First-principles data

| Formula | Case | Functional | Remark | z coordinate relative to the sheet's mid-plane [angstrom] |
|---|---|---|---|---|
| one Mg atom on free-standing monolayer 1H-WSe2 with two neighbouring Se vacancies in the upper face | where it lands from below | r2SCAN+rVV10 | this method missed its lab check | -3.51 |